Computed values

tantalum pentoxide (Pmmn)
functional: PBE
electron effective mass: 0.47 m_e

Zr3Hf3N8 (R-3m)
functional: PBEsol
electron effective mass: 0.24 m_e